Computed values

Formula; System; Theory; Remark; Quadrupole coupling C_Q of ¹⁷O [MHz]
am-InGaZnO4; "O atom (bonded to 2 In, 1 Ga and 1 Zn; 3.34 Å from the defect) at an O vacancy (charge 0; the missing O was bonded to 1 In, 1 Ga and 1 Zn; nearest metals Ga at 1.8 Å, In at 2.1 Å, Zn at 2.4 Å, Ga at 2.8 Å and Ga at 3.2 Å)"; HSE06 on r2SCAN geometries; "such values missed their lab check; a learned potential made the glass; it may ionize in a larger cell"; -2.05